Relaxed structures from a DFT study of the etch step (*N)SiF3 + HCl(g) → *NH + SiClF3(g) (HCl breaking the last Si-N back bond; once the site has reacted with 2 HF) on β-Si3N4(0001) with 6.0 NH2 and 6.0 NH per nm²

They can include metastable forms and reference structures, such as a clean host or a free molecule. Learned potentials proposed many of the starting structures, and made any amorphous part.

A slab (H46N68Si44), relaxed in r2SCAN+rVV10 with the first 60 atoms held:
158
Lattice="13.1581 0 0 -6.5791 11.3953 0 0 0 22.5" pbc="T T F"
H 10.91 0.98 6
H 6.86 1.36 6
H 1.97 1.46 6
H 4.33 4.77 6
H 0.28 5.16 6
H 8.55 5.26 6
H -2.25 8.57 6
H 6.86 8.96 6
H 1.97 9.06 6
H 4.55 1.87 6.36
H -0.66 2.73 6.36
H 9.27 3 6.36
H -2.03 5.66 6.36
H 5.92 6.52 6.36
H 2.69 6.8 6.36
H 4.55 9.46 6.36
H -0.66 10.32 6.36
H -3.89 10.6 6.36
N 8.77 0 7.2
Si 10.49 0.21 7.2
Si 7.73 1.38 7.2
Si 1.52 2.21 7.2
N -0.2 2.39 7.2
N 4.61 2.43 7.2
N 8.75 2.78 7.2
N 2.19 3.8 7.2
Si 3.91 4.01 7.2
Si 1.15 5.18 7.2
Si 8.1 6.01 7.2
N -1.97 6.22 7.2
N 6.38 6.19 7.2
N 2.17 6.58 7.2
N 8.768 7.6 7.2
Si -2.67 7.81 7.2
Si 7.73 8.98 7.2
Si 1.52 9.8 7.2
N -0.2 9.99 7.2
N 4.61 10.02 7.2
N -4.41 10.38 7.2
N 4.39 0 8.65
N 10.98 1.02 8.65
N 1.97 1.37 8.65
N 6.78 1.41 8.65
Si 5.06 1.59 8.65
Si -1.15 2.42 8.65
Si 9.25 3.59 8.65
N -2.19 3.8 8.65
N 4.41 4.82 8.65
N 0.2 5.2 8.65
N 8.55 5.17 8.65
Si -1.52 5.39 8.65
Si 5.43 6.22 8.65
Si 2.67 7.38 8.65
N 4.39 7.6 8.65
N -2.17 8.62 8.65
N 1.97 8.97 8.65
N 6.78 9 8.65
Si 5.06 9.19 8.65
Si -1.15 10.02 8.65
Si -3.91 11.18 8.65
N 8.771 0.009 10.127
Si 10.49 0.203 10.105
Si 7.738 1.398 10.102
Si 1.506 2.212 10.087
N -0.221 2.399 10.096
N 4.636 2.422 10.096
N 8.763 2.799 10.1
Si 3.917 3.998 10.108
Si 1.158 5.184 10.113
Si 8.085 6 10.105
N -1.947 6.213 10.102
N 6.358 6.182 10.101
N 2.176 6.593 10.1
N 8.773 7.588 10.13
Si -2.664 7.795 10.103
Si 7.738 8.977 10.103
Si 1.51 9.815 10.098
N -0.214 9.984 10.095
N 4.618 10.014 10.097
N -4.385 10.364 10.091
N 2.196 3.801 10.152
N 2.051 1.339 11.432
Si 5.074 1.574 11.548
Si 2.671 7.423 11.546
N 1.964 8.991 11.549
Si -3.883 11.17 11.545
N 10.975 1.003 11.565
N 6.794 1.418 11.556
Si -1.165 2.396 11.565
Si 9.256 3.604 11.565
N 4.391 4.807 11.574
N 0.232 5.194 11.588
N 8.543 5.178 11.561
Si -1.493 5.385 11.568
Si 5.414 6.211 11.563
N 4.39 7.605 11.65
N -2.173 8.601 11.556
N 6.799 9.026 11.561
Si 5.079 9.196 11.562
Si -1.147 9.989 11.561
N -2.177 3.798 11.663
N -2.167 11.375 11.667
H 2.284 1.963 12.198
N 4.536 2.447 12.922
N 8.747 2.729 12.942
N 6.431 6.224 12.933
N -2.026 6.26 12.936
N 2.155 6.593 12.945
N -0.151 9.978 12.948
N 4.564 10.064 12.944
Si 10.456 0.235 13.033
H 0.22 1.289 12.967
Si 7.719 1.365 13.018
N -0.186 2.224 12.974
H 0.626 2.831 12.951
Si 8.125 6.026 13.016
Si -2.685 7.836 13.023
Si 7.722 8.989 13.032
Si 1.543 9.797 13.025
N -4.432 10.378 12.964
Si 3.932 4.041 13.056
Si 1.141 5.24 13.079
N -4.389 7.621 13.181
N 2.176 11.391 13.18
N 2.217 3.896 13.315
H 9.504 2.658 13.624
H -2.442 5.631 13.623
H 2.895 6.589 13.642
H 6.082 6.884 13.626
H 4.182 9.426 13.64
H -0.51 10.635 13.639
H 4.311 1.819 13.684
H -3.711 10.365 13.683
H 2.035 3.396 14.18
N 10.855 1.159 14.429
N 6.717 1.315 14.434
N 8.688 5.196 14.425
N -2.242 8.725 14.439
N 6.718 8.894 14.438
H 11.759 1.611 14.484
H 8.396 4.237 14.549
N 4.454 4.862 14.469
N 0.235 5.273 14.54
H -0.508 5.961 14.534
N 2.111 8.995 14.45
H 6.158 2.135 14.623
H 5.421 5.079 14.645
H -1.258 8.888 14.597
H 6.086 9.666 14.597
H 1.756 8.073 14.655
H -0.173 4.385 14.809
H 10.508 0.826 15.315
H 7.227 1.042 15.264
H 3.879 4.853 15.295
H 8.618 5.722 15.285
H -2.699 8.405 15.282
H 7.231 8.674 15.281
H 2.094 9.58 15.275

A slab (H46N68Si44), relaxed in r2SCAN+rVV10 with the first 60 atoms held:
158
Lattice="13.1581 0 0 -6.5791 11.3953 0 0 0 22.5" pbc="T T F"
H 10.91 0.98 6
H 6.86 1.36 6
H 1.97 1.46 6
H 4.33 4.77 6
H 0.28 5.16 6
H 8.55 5.26 6
H -2.25 8.57 6
H 6.86 8.96 6
H 1.97 9.06 6
H 4.55 1.87 6.36
H -0.66 2.73 6.36
H 9.27 3 6.36
H -2.03 5.66 6.36
H 5.92 6.52 6.36
H 2.69 6.8 6.36
H 4.55 9.46 6.36
H -0.66 10.32 6.36
H -3.89 10.6 6.36
N 8.77 0 7.2
Si 10.49 0.21 7.2
Si 7.73 1.38 7.2
Si 1.52 2.21 7.2
N -0.2 2.39 7.2
N 4.61 2.43 7.2
N 8.75 2.78 7.2
N 2.19 3.8 7.2
Si 3.91 4.01 7.2
Si 1.15 5.18 7.2
Si 8.1 6.01 7.2
N -1.97 6.22 7.2
N 6.38 6.19 7.2
N 2.17 6.58 7.2
N 8.768 7.6 7.2
Si -2.67 7.81 7.2
Si 7.73 8.98 7.2
Si 1.52 9.8 7.2
N -0.2 9.99 7.2
N 4.61 10.02 7.2
N -4.41 10.38 7.2
N 4.39 0 8.65
N 10.98 1.02 8.65
N 1.97 1.37 8.65
N 6.78 1.41 8.65
Si 5.06 1.59 8.65
Si -1.15 2.42 8.65
Si 9.25 3.59 8.65
N -2.19 3.8 8.65
N 4.41 4.82 8.65
N 0.2 5.2 8.65
N 8.55 5.17 8.65
Si -1.52 5.39 8.65
Si 5.43 6.22 8.65
Si 2.67 7.38 8.65
N 4.39 7.6 8.65
N -2.17 8.62 8.65
N 1.97 8.97 8.65
N 6.78 9 8.65
Si 5.06 9.19 8.65
Si -1.15 10.02 8.65
Si -3.91 11.18 8.65
N 8.769 0.005 10.128
Si 10.489 0.203 10.103
Si 7.739 1.397 10.101
Si 1.501 2.215 10.09
N -0.223 2.39 10.103
N 4.63 2.419 10.097
N 8.761 2.799 10.1
Si 3.92 4.002 10.112
Si 1.159 5.187 10.113
Si 8.088 6.003 10.103
N -1.953 6.212 10.099
N 6.364 6.19 10.094
N 2.181 6.59 10.099
N 8.774 7.59 10.132
Si -2.663 7.796 10.103
Si 7.737 8.977 10.103
Si 1.51 9.81 10.099
N -0.214 9.985 10.095
N 4.618 10.014 10.096
N -4.389 10.366 10.091
N 2.198 3.801 10.155
N 2.031 1.338 11.448
Si 5.077 1.573 11.546
Si -3.886 11.166 11.545
N 10.976 1.004 11.557
N 6.794 1.423 11.558
Si -1.166 2.403 11.576
Si 9.253 3.605 11.564
N 4.424 4.803 11.573
N 0.225 5.218 11.579
N 8.541 5.18 11.56
Si -1.498 5.388 11.564
Si 5.424 6.217 11.556
Si 2.675 7.412 11.551
N 4.393 7.606 11.646
N -2.168 8.6 11.556
N 1.96 8.981 11.552
N 6.802 9.029 11.562
Si 5.081 9.196 11.56
Si -1.147 9.991 11.559
N -2.183 3.802 11.665
N -2.17 11.377 11.662
H 2.442 1.975 12.121
N 4.503 2.436 12.914
N 8.75 2.73 12.944
N 6.439 6.247 12.924
N -2.029 6.256 12.938
N 2.179 6.557 12.944
N -0.15 9.988 12.945
N 4.566 10.062 12.941
Si 10.466 0.235 13.028
Si 7.724 1.365 13.016
H 0.538 1.682 13.029
N -0.248 2.314 13.001
Si 8.128 6.032 13.013
Si -2.679 7.836 13.024
Si 7.726 8.991 13.032
Si 1.545 9.8 13.02
N -4.419 10.371 12.965
Si 3.957 4.054 13.065
Si 1.141 5.206 13.057
N -4.382 7.624 13.185
N 2.179 11.392 13.174
N 2.266 3.949 13.358
H 9.507 2.665 13.625
H 1.897 3.042 13.589
H -2.47 5.623 13.606
H 2.932 6.534 13.629
H 6.092 6.915 13.612
H 4.179 9.427 13.636
H -0.51 10.643 13.636
H 4.32 1.814 13.692
H -0.236 3.084 13.658
H -3.688 10.347 13.674
N 6.715 1.323 14.429
N 0.106 5.106 14.432
N 8.683 5.198 14.423
N -2.231 8.726 14.438
N 6.72 8.899 14.437
N 2.111 8.986 14.438
N 10.824 1.116 14.469
H 8.398 4.237 14.545
N 4.525 4.89 14.455
H -0.642 5.776 14.523
H 11.767 1.438 14.617
H 6.172 2.155 14.617
H 5.5 5.108 14.578
H 1.778 8.048 14.604
H -1.246 8.883 14.595
H 6.084 9.669 14.587
H 10.392 0.754 15.307
H 7.222 1.05 15.261
H 4.043 4.694 15.319
H 0.585 4.946 15.306
H 8.618 5.722 15.284
H -2.69 8.408 15.281
H 7.233 8.688 15.283
H 2.07 9.546 15.279

A slab (ClF3H46N68Si45), relaxed in r2SCAN+rVV10 with the first 60 atoms held:
163
Lattice="13.1581 0 0 -6.5791 11.3953 0 0 0 25" pbc="T T F"
H 10.91 0.98 6
H 6.86 1.36 6
H 1.97 1.46 6
H 4.33 4.77 6
H 0.28 5.16 6
H 8.55 5.26 6
H -2.25 8.57 6
H 6.86 8.96 6
H 1.97 9.06 6
H 4.55 1.87 6.36
H -0.66 2.73 6.36
H 9.27 3 6.36
H -2.03 5.66 6.36
H 5.92 6.52 6.36
H 2.69 6.8 6.36
H 4.55 9.46 6.36
H -0.66 10.32 6.36
H -3.89 10.6 6.36
N 8.77 0 7.2
Si 10.49 0.21 7.2
Si 7.73 1.38 7.2
Si 1.52 2.21 7.2
N -0.2 2.39 7.2
N 4.61 2.43 7.2
N 8.75 2.78 7.2
N 2.19 3.8 7.2
Si 3.91 4.01 7.2
Si 1.15 5.18 7.2
Si 8.1 6.01 7.2
N -1.97 6.22 7.2
N 6.38 6.19 7.2
N 2.17 6.58 7.2
N 8.768 7.6 7.2
Si -2.67 7.81 7.2
Si 7.73 8.98 7.2
Si 1.52 9.8 7.2
N -0.2 9.99 7.2
N 4.61 10.02 7.2
N -4.41 10.38 7.2
N 4.39 0 8.65
N 10.98 1.02 8.65
N 1.97 1.37 8.65
N 6.78 1.41 8.65
Si 5.06 1.59 8.65
Si -1.15 2.42 8.65
Si 9.25 3.59 8.65
N -2.19 3.8 8.65
N 4.41 4.82 8.65
N 0.2 5.2 8.65
N 8.55 5.17 8.65
Si -1.52 5.39 8.65
Si 5.43 6.22 8.65
Si 2.67 7.38 8.65
N 4.39 7.6 8.65
N -2.17 8.62 8.65
N 1.97 8.97 8.65
N 6.78 9 8.65
Si 5.06 9.19 8.65
Si -1.15 10.02 8.65
Si -3.91 11.18 8.65
N 8.769 0.004 10.123
Si 10.488 0.198 10.102
Si 7.738 1.395 10.102
Si 1.511 2.216 10.093
N -0.216 2.398 10.094
N 4.637 2.418 10.098
N 8.761 2.798 10.099
Si 3.93 3.998 10.12
Si 1.167 5.185 10.09
Si 8.086 6.006 10.102
N -1.949 6.215 10.099
N 6.357 6.18 10.099
N 2.176 6.595 10.102
N -4.383 7.592 10.121
Si -2.662 7.801 10.109
Si 7.739 8.977 10.102
Si 1.506 9.812 10.099
N -0.216 9.986 10.096
N 4.619 10.009 10.098
N -4.392 10.374 10.098
N 2.205 3.805 10.163
N 2.029 1.357 11.46
Si -1.17 2.406 11.543
N 0.224 5.183 11.544
N 10.974 1.005 11.555
N 6.8 1.423 11.558
Si 5.079 1.57 11.552
Si 9.246 3.61 11.559
N 4.403 4.798 11.594
N 8.553 5.188 11.553
Si -1.504 5.387 11.558
Si 5.42 6.209 11.567
Si 2.661 7.421 11.558
N -2.162 8.594 11.563
N 1.962 8.992 11.555
N 6.803 9.004 11.557
Si 5.086 9.183 11.559
Si -1.149 9.988 11.565
Si -3.891 11.183 11.552
N -2.19 3.801 11.661
N 4.381 7.596 11.661
N -2.173 11.376 11.662
H 2.271 1.989 12.218
N -0.195 2.426 12.947
N 4.536 2.426 12.924
N 8.741 2.74 12.942
N 6.46 6.247 12.915
N -0.14 10.004 12.944
N 4.588 10.06 12.939
Si 10.478 0.222 13.024
Si 7.72 1.37 13.024
H 0.451 1.648 13.017
Si 1.178 5.15 12.96
Si 8.149 6.039 13.01
N -1.964 6.258 12.95
N 2.119 6.569 12.954
Si 7.73 8.977 13.031
Si 1.552 9.814 13.027
N -4.466 10.39 12.955
Si 3.984 4.029 13.101
Si -2.649 7.83 13.056
N 8.774 0.014 13.177
N -4.358 7.627 13.159
N 2.281 3.928 13.467
H 2.893 6.504 13.616
H 6.103 6.888 13.623
H 4.212 9.431 13.647
H -0.498 10.661 13.635
H 4.233 1.809 13.669
H 9.461 2.763 13.658
H -2.389 5.652 13.65
H -0.795 2.425 13.761
H -3.956 10.624 13.799
N 6.725 1.301 14.434
H -0.652 4.51 14.394
N 8.712 5.215 14.422
N 6.744 8.869 14.443
N 2.138 9.01 14.437
N 10.916 1.061 14.485
N 0.274 4.906 14.5
N 4.584 4.901 14.45
H 5.571 5.091 14.517
N -2.154 8.531 14.533
H 6.099 2.069 14.628
H 8.337 4.301 14.627
H 1.826 8.072 14.633
H -1.203 8.861 14.605
H 6.119 9.64 14.627
H 11.847 0.95 14.865
Si 1.68 3.588 15.053
H 0.177 5.732 15.082
H -2.778 9.128 15.054
H 10.247 0.913 15.229
H 7.188 0.99 15.276
H 8.762 5.79 15.252
H 7.263 8.634 15.279
H 2.157 9.574 15.275
F 2.867 2.447 15.412
H 4.165 4.734 15.353
F 0.528 2.598 15.588
H 2.635 0.903 16.064
F 2.133 4.588 16.231
Cl -3.994 11.064 16.497

A slab (ClF3H46N68Si45), relaxed in r2SCAN+rVV10 with the first 60 atoms held:
163
Lattice="13.1581 0 0 -6.5791 11.3953 0 0 0 25" pbc="T T F"
H 10.91 0.98 6
H 6.86 1.36 6
H 1.97 1.46 6
H 4.33 4.77 6
H 0.28 5.16 6
H 8.55 5.26 6
H -2.25 8.57 6
H 6.86 8.96 6
H 1.97 9.06 6
H 4.55 1.87 6.36
H -0.66 2.73 6.36
H 9.27 3 6.36
H -2.03 5.66 6.36
H 5.92 6.52 6.36
H 2.69 6.8 6.36
H 4.55 9.46 6.36
H -0.66 10.32 6.36
H -3.89 10.6 6.36
N 8.77 0 7.2
Si 10.49 0.21 7.2
Si 7.73 1.38 7.2
Si 1.52 2.21 7.2
N -0.2 2.39 7.2
N 4.61 2.43 7.2
N 8.75 2.78 7.2
N 2.19 3.8 7.2
Si 3.91 4.01 7.2
Si 1.15 5.18 7.2
Si 8.1 6.01 7.2
N -1.97 6.22 7.2
N 6.38 6.19 7.2
N 2.17 6.58 7.2
N 8.768 7.6 7.2
Si -2.67 7.81 7.2
Si 7.73 8.98 7.2
Si 1.52 9.8 7.2
N -0.2 9.99 7.2
N 4.61 10.02 7.2
N -4.41 10.38 7.2
N 4.39 0 8.65
N 10.98 1.02 8.65
N 1.97 1.37 8.65
N 6.78 1.41 8.65
Si 5.06 1.59 8.65
Si -1.15 2.42 8.65
Si 9.25 3.59 8.65
N -2.19 3.8 8.65
N 4.41 4.82 8.65
N 0.2 5.2 8.65
N 8.55 5.17 8.65
Si -1.52 5.39 8.65
Si 5.43 6.22 8.65
Si 2.67 7.38 8.65
N 4.39 7.6 8.65
N -2.17 8.62 8.65
N 1.97 8.97 8.65
N 6.78 9 8.65
Si 5.06 9.19 8.65
Si -1.15 10.02 8.65
Si -3.91 11.18 8.65
N 8.769 0.006 10.123
Si 10.488 0.198 10.102
Si 7.737 1.396 10.103
Si 1.51 2.213 10.095
N -0.217 2.399 10.094
N 4.635 2.417 10.098
N 8.76 2.798 10.099
Si 3.929 3.997 10.121
Si 1.166 5.185 10.092
Si 8.085 6.005 10.103
N -1.949 6.214 10.1
N 6.357 6.181 10.099
N 2.176 6.595 10.102
N -4.384 7.592 10.127
Si -2.663 7.799 10.106
Si 7.739 8.981 10.104
Si 1.508 9.813 10.099
N -0.214 9.985 10.094
N 4.62 10.01 10.098
N -4.39 10.373 10.094
N 2.204 3.804 10.167
N 2.016 1.346 11.461
Si -1.169 2.405 11.543
N 0.224 5.187 11.547
N 10.974 1.005 11.553
N 6.796 1.425 11.558
Si 5.075 1.568 11.553
Si 9.247 3.607 11.559
N 4.406 4.796 11.595
N 8.551 5.185 11.555
Si -1.503 5.386 11.562
Si 5.417 6.209 11.566
Si 2.66 7.422 11.559
N -2.157 8.594 11.559
N 1.964 8.994 11.553
N 6.806 9.018 11.562
Si 5.086 9.185 11.561
Si -1.145 9.991 11.562
Si -3.892 11.177 11.554
N -2.19 3.801 11.662
N 4.381 7.597 11.659
N -2.173 11.373 11.655
H 2.246 1.973 12.227
N -0.195 2.424 12.946
N 4.521 2.416 12.925
N 8.745 2.735 12.942
N 6.458 6.257 12.913
N -0.142 9.995 12.943
N 4.583 10.06 12.941
Si 10.475 0.223 13.021
Si 7.717 1.368 13.024
H 0.443 1.641 13.035
Si 1.177 5.153 12.966
Si 8.144 6.036 13.01
N -1.978 6.254 12.956
N 2.118 6.572 12.954
Si -2.649 7.835 13.037
Si 7.738 8.982 13.034
Si 1.551 9.812 13.027
N -4.429 10.376 12.967
Si 3.983 4.023 13.101
N 8.772 0.013 13.172
N -4.356 7.621 13.178
N 2.281 3.933 13.47
H 9.479 2.733 13.645
H -2.425 5.642 13.639
H 2.883 6.521 13.627
H 6.104 6.906 13.616
H 4.189 9.429 13.639
H -0.508 10.639 13.642
H 4.186 1.801 13.658
H -3.723 10.391 13.7
H -0.787 2.456 13.764
N 6.723 1.297 14.431
H -0.646 4.501 14.393
N 4.599 4.894 14.449
N 8.695 5.197 14.421
N -2.214 8.728 14.446
N 6.738 8.87 14.438
N 2.142 9.014 14.437
N 10.905 1.069 14.481
N 0.272 4.916 14.498
H 5.588 5.086 14.479
H 6.068 2.042 14.615
H 8.346 4.262 14.57
H -1.232 8.873 14.628
H 6.092 9.627 14.606
H 1.795 8.094 14.659
H 11.842 0.984 14.852
Si 1.704 3.571 15.061
H 0.151 5.754 15.061
H 10.248 0.892 15.23
H 7.181 0.994 15.278
H 8.65 5.742 15.271
H -2.696 8.438 15.286
H 7.244 8.642 15.283
H 2.161 9.589 15.267
F 2.882 2.495 15.44
H 4.241 4.637 15.357
F 0.52 2.617 15.59
F 2.12 4.609 16.258
H 1.383 6.075 16.968
Cl 0.679 7.146 17.175

A slab (ClF3H46N68Si45), relaxed in r2SCAN+rVV10 with the first 60 atoms held:
163
Lattice="13.1581 0 0 -6.5791 11.3953 0 0 0 25" pbc="T T F"
H 10.91 0.98 6
H 6.86 1.36 6
H 1.97 1.46 6
H 4.33 4.77 6
H 0.28 5.16 6
H 8.55 5.26 6
H -2.25 8.57 6
H 6.86 8.96 6
H 1.97 9.06 6
H 4.55 1.87 6.36
H -0.66 2.73 6.36
H 9.27 3 6.36
H -2.03 5.66 6.36
H 5.92 6.52 6.36
H 2.69 6.8 6.36
H 4.55 9.46 6.36
H -0.66 10.32 6.36
H -3.89 10.6 6.36
N 8.77 0 7.2
Si 10.49 0.21 7.2
Si 7.73 1.38 7.2
Si 1.52 2.21 7.2
N -0.2 2.39 7.2
N 4.61 2.43 7.2
N 8.75 2.78 7.2
N 2.19 3.8 7.2
Si 3.91 4.01 7.2
Si 1.15 5.18 7.2
Si 8.1 6.01 7.2
N -1.97 6.22 7.2
N 6.38 6.19 7.2
N 2.17 6.58 7.2
N 8.768 7.6 7.2
Si -2.67 7.81 7.2
Si 7.73 8.98 7.2
Si 1.52 9.8 7.2
N -0.2 9.99 7.2
N 4.61 10.02 7.2
N -4.41 10.38 7.2
N 4.39 0 8.65
N 10.98 1.02 8.65
N 1.97 1.37 8.65
N 6.78 1.41 8.65
Si 5.06 1.59 8.65
Si -1.15 2.42 8.65
Si 9.25 3.59 8.65
N -2.19 3.8 8.65
N 4.41 4.82 8.65
N 0.2 5.2 8.65
N 8.55 5.17 8.65
Si -1.52 5.39 8.65
Si 5.43 6.22 8.65
Si 2.67 7.38 8.65
N 4.39 7.6 8.65
N -2.17 8.62 8.65
N 1.97 8.97 8.65
N 6.78 9 8.65
Si 5.06 9.19 8.65
Si -1.15 10.02 8.65
Si -3.91 11.18 8.65
N 8.769 0.005 10.124
Si 10.488 0.198 10.102
Si 7.738 1.395 10.103
Si 1.51 2.213 10.094
N -0.217 2.4 10.094
N 4.635 2.418 10.097
N 8.761 2.798 10.099
Si 3.929 3.997 10.12
Si 1.166 5.185 10.091
Si 8.085 6.006 10.103
N -1.95 6.214 10.1
N 6.357 6.18 10.099
N 2.176 6.595 10.102
N -4.383 7.592 10.126
Si -2.663 7.8 10.106
Si 7.739 8.98 10.104
Si 1.507 9.812 10.099
N -0.214 9.986 10.094
N 4.619 10.01 10.098
N -4.391 10.374 10.095
N 2.203 3.804 10.165
N 2.019 1.349 11.461
Si -1.17 2.406 11.544
N 0.223 5.188 11.547
N 10.974 1.005 11.555
N 6.798 1.423 11.558
Si 5.077 1.568 11.552
Si 9.246 3.608 11.559
N 4.404 4.795 11.594
N 8.552 5.187 11.555
Si -1.505 5.389 11.562
Si 5.418 6.208 11.567
Si 2.662 7.421 11.557
N -2.157 8.593 11.558
N 1.964 8.991 11.554
N 6.805 9.014 11.56
Si 5.087 9.184 11.559
Si -1.147 9.991 11.562
Si -3.893 11.178 11.555
N -2.19 3.802 11.663
N 4.382 7.596 11.659
N -2.174 11.374 11.657
H 2.249 1.977 12.226
N -0.198 2.425 12.949
N 4.532 2.42 12.925
N 8.744 2.735 12.941
N 6.457 6.252 12.916
N -0.14 9.995 12.942
N 4.583 10.06 12.937
Si 10.476 0.222 13.023
Si 7.717 1.368 13.024
H 0.437 1.639 13.031
Si 1.181 5.15 12.962
Si 8.145 6.038 13.011
N -1.973 6.258 12.958
N 2.124 6.568 12.954
Si -2.65 7.839 13.042
Si 7.734 8.983 13.034
Si 1.551 9.812 13.027
N -4.442 10.382 12.964
Si 3.98 4.023 13.099
N 8.772 0.012 13.176
N -4.357 7.624 13.175
N 2.278 3.922 13.462
H -2.426 5.648 13.639
H 2.9 6.5 13.613
H 6.105 6.9 13.62
H 4.207 9.43 13.644
H -0.509 10.638 13.64
H 4.207 1.801 13.658
H 9.472 2.744 13.65
H -3.765 10.429 13.722
H -0.8 2.44 13.762
N 6.724 1.3 14.433
H -0.658 4.539 14.406
N 4.579 4.897 14.448
N 8.701 5.202 14.421
N -2.216 8.726 14.441
N 6.731 8.868 14.438
N 2.138 9.009 14.437
N 10.911 1.061 14.484
N 0.281 4.91 14.502
H 5.565 5.091 14.513
H 6.081 2.055 14.621
H 8.341 4.272 14.581
H 1.836 8.068 14.631
H 6.106 9.645 14.598
H -1.253 8.921 14.66
H 11.844 0.958 14.862
Si 1.672 3.558 15.043
H 0.215 5.733 15.092
H 10.246 0.904 15.23
H 7.184 0.993 15.278
H 8.666 5.754 15.267
H -2.793 8.64 15.263
H 7.263 8.688 15.28
H 2.167 9.571 15.275
F 2.823 2.385 15.377
H 4.159 4.729 15.351
F 0.492 2.604 15.587
H 2.458 0.814 16.112
F 2.144 4.544 16.226
Cl -4.273 11.039 16.661

A slab (F3H45N68Si45), relaxed in r2SCAN+rVV10 with the first 60 atoms held:
161
Lattice="13.1581 0 0 -6.5791 11.3953 0 0 0 25" pbc="T T F"
H 10.91 0.98 6
H 6.86 1.36 6
H 1.97 1.46 6
H 4.33 4.77 6
H 0.28 5.16 6
H 8.55 5.26 6
H -2.25 8.57 6
H 6.86 8.96 6
H 1.97 9.06 6
H 4.55 1.87 6.36
H -0.66 2.73 6.36
H 9.27 3 6.36
H -2.03 5.66 6.36
H 5.92 6.52 6.36
H 2.69 6.8 6.36
H 4.55 9.46 6.36
H -0.66 10.32 6.36
H -3.89 10.6 6.36
N 8.77 0 7.2
Si 10.49 0.21 7.2
Si 7.73 1.38 7.2
Si 1.52 2.21 7.2
N -0.2 2.39 7.2
N 4.61 2.43 7.2
N 8.75 2.78 7.2
N 2.19 3.8 7.2
Si 3.91 4.01 7.2
Si 1.15 5.18 7.2
Si 8.1 6.01 7.2
N -1.97 6.22 7.2
N 6.38 6.19 7.2
N 2.17 6.58 7.2
N 8.768 7.6 7.2
Si -2.67 7.81 7.2
Si 7.73 8.98 7.2
Si 1.52 9.8 7.2
N -0.2 9.99 7.2
N 4.61 10.02 7.2
N -4.41 10.38 7.2
N 4.39 0 8.65
N 10.98 1.02 8.65
N 1.97 1.37 8.65
N 6.78 1.41 8.65
Si 5.06 1.59 8.65
Si -1.15 2.42 8.65
Si 9.25 3.59 8.65
N -2.19 3.8 8.65
N 4.41 4.82 8.65
N 0.2 5.2 8.65
N 8.55 5.17 8.65
Si -1.52 5.39 8.65
Si 5.43 6.22 8.65
Si 2.67 7.38 8.65
N 4.39 7.6 8.65
N -2.17 8.62 8.65
N 1.97 8.97 8.65
N 6.78 9 8.65
Si 5.06 9.19 8.65
Si -1.15 10.02 8.65
Si -3.91 11.18 8.65
N 8.769 0.004 10.125
Si 10.488 0.198 10.101
Si 7.737 1.395 10.103
Si 1.51 2.213 10.095
N -0.217 2.399 10.094
N 4.635 2.417 10.098
N 8.76 2.798 10.098
Si 3.928 3.997 10.12
Si 1.165 5.185 10.093
Si 8.085 6.006 10.102
N -1.949 6.214 10.1
N 6.357 6.182 10.099
N 2.176 6.595 10.102
N -4.383 7.593 10.128
Si -2.662 7.799 10.106
Si 7.739 8.981 10.104
Si 1.508 9.811 10.099
N -0.214 9.986 10.094
N 4.619 10.01 10.098
N -4.39 10.373 10.095
N 2.203 3.804 10.165
N 2.018 1.348 11.462
Si -1.17 2.406 11.544
N 0.224 5.188 11.549
N 10.973 1.005 11.554
N 6.798 1.423 11.558
Si 5.076 1.57 11.554
Si 9.247 3.607 11.558
N 4.406 4.796 11.593
N 8.551 5.186 11.554
Si -1.502 5.386 11.562
Si 5.417 6.209 11.565
Si 2.66 7.419 11.559
N -2.156 8.594 11.559
N 1.962 8.99 11.555
N 6.805 9.018 11.562
Si 5.086 9.185 11.56
Si -1.146 9.993 11.561
Si -3.892 11.179 11.554
N -2.191 3.802 11.662
N 4.381 7.597 11.658
N -2.173 11.374 11.656
H 2.249 1.976 12.227
N -0.195 2.433 12.944
N 4.529 2.42 12.926
N 8.745 2.735 12.941
N 6.458 6.258 12.911
N -0.143 9.997 12.945
N 4.583 10.06 12.94
Si 10.476 0.224 13.022
Si 7.717 1.369 13.024
H 0.452 1.659 13.039
Si 1.178 5.146 12.971
Si 8.143 6.036 13.009
N -1.979 6.255 12.956
N 2.125 6.565 12.954
Si -2.651 7.836 13.036
Si 7.738 8.982 13.033
Si 1.55 9.812 13.026
N -4.429 10.375 12.965
Si 3.981 4.025 13.1
N 8.771 0.012 13.178
N -4.357 7.621 13.179
N 2.282 3.924 13.467
H 9.478 2.736 13.646
H -2.429 5.642 13.636
H 2.901 6.497 13.614
H 6.101 6.901 13.616
H 4.192 9.429 13.638
H -0.505 10.652 13.636
H 4.189 1.807 13.659
H -3.726 10.396 13.7
H -0.777 2.478 13.768
N 6.724 1.298 14.432
H -0.652 4.539 14.418
N 4.591 4.906 14.443
N 8.693 5.197 14.422
N -2.218 8.732 14.443
N 6.736 8.875 14.438
N 2.137 9.009 14.437
N 10.906 1.07 14.48
N 0.28 4.925 14.505
H 5.581 5.089 14.491
H 6.066 2.041 14.616
H 8.337 4.263 14.57
H 1.845 8.066 14.633
H -1.24 8.903 14.622
H 6.095 9.639 14.598
H 11.845 0.994 14.849
Si 1.73 3.567 15.073
H 0.207 5.755 15.084
H 10.25 0.901 15.231
H 7.182 0.995 15.279
H 8.636 5.743 15.27
H -2.708 8.464 15.284
H 7.242 8.656 15.285
H 2.178 9.572 15.275
F 2.901 2.472 15.428
H 4.201 4.697 15.35
F 0.538 2.61 15.582
F 2.136 4.611 16.234
